Calculated properties

ordered Mg0.4Cd0.6S0.8Te0.2 [R3m, #160], (11-20) face, 8.3 Å thick film; DFT-LDA; VBM depth below vacuum 5.91 eV
Sr2Si3 [Cmcm, #63]; PET-OMat-S (machine-learned potential); volume 24.8 Å³ per atom
ScMn2Al5 [I4/mmm, #139], (100) face, 7.8 Å thick film; PET-OMat-S (machine-learned potential); specific surface energy 1.56 J m⁻²
Pt5Ni2Si [Pbam, #55]; r2SCAN meta-GGA; electronic density of states near the Fermi level (within about 0.4 eV) 0.711 states/eV per atom; spin polarisation near the Fermi level -44.78 %; maximum spin magnetic moment on a single atom 0.989 μB
ordered Mg0.5Cd0.25Zn0.25O [Cm, #8], (010) face, 6.7 Å thick film; DFT (PBEsol); VBM depth below vacuum 5.78 eV
La3Ag4Sn2Ge2 [C2/m, #12], indium atom occupying a tin lattice site (In_Sn), 1 in every 6 substituted; DFT (PBEsol); electronic density of states near the Fermi level (within about 0.4 eV) 0.353 states/eV per atom
La2FeCoO6 [R-3, #148], (11-20) face, 10.9 Å thick film; DFT (PBEsol); net spin moment 0.52 μB per atom
WMoSTe3 [P3m1], Sb substituting for S (next to 3 Mo), 1 in 6; optB88-vdW (remark: doubtful: it includes the strain energy of another functional's geometry); substitution energy E_sub 1.83 eV
Na4H12N8C8O11F [Cm, #8]; HSE06 hybrid DFT (remark: doubtful); theoretical widest band gap in the vicinity of the Fermi level 2.173 eV
Fe2NiB2 [P4/mbm, #127], platinum atom occupying a nickel lattice site (Pt_Ni), 1 in every 8 substituted; DFT (PBEsol); substitution energy E_sub 0.82 eV
La3YPt8 [Cm, #8], calcium atom occupying a lanthanum lattice site (Ca_La) (next to 4 La and 12 Pt), 1 in every 9 substituted; HSE06 hybrid DFT (remark: doubtful: the average over energy may be far from the value at the Fermi level itself, and can even change the other way); electronic density of states near the Fermi level (within about 0.4 eV) 0.380 states/eV per atom
ScZr2Fe [Pnma, #62]; SCAN+rVV10; electronic density of states near the Fermi level (within about 0.4 eV) 1.042 states/eV per atom
BaCaAu2 [Fm-3m]; DFT-LDA; theoretical electronic band gap 0.00 eV
YCu2As2 [P-3m1, #164], neutral yttrium vacancy (V_Y), supercell size: 30 atoms; r2SCAN+rVV10; electronic density of states near the Fermi level (within about 0.4 eV) 0.517 states/eV per atom
Ba4Ti3O10 [Fmm2, #42], hydrogen atom occupying an oxygen lattice site (H_O) (site 2 of 4), 1 in every 20 substituted; SevenNet-0+D3(BJ) (machine-learned potential); substitution energy E_sub 3.87 eV
YLu5Ru4Ni2 [I4/mmm, #139]; r2SCAN meta-GGA; bulk modulus B 120 GPa